crystal & space group & functional & formation energy [eV atom⁻¹] \\
\hline
AlTiIn$_2$Sb$_2$P$_2$ & P1, #1 & PBEsol & -0.1 \\
PbRh$_4$Sr$_4$Si$_3$ & I4mm, #107 & r2SCAN+SOC & -0.7 \\
HgAgNaGeSSe$_3$ & P1, #1 & PET-OMat-S (machine-learned potential) & -0.4 \\
Si$_3$Te$_4$ & R-3m, #166 & r2SCAN+rVV10 & 0.1 \\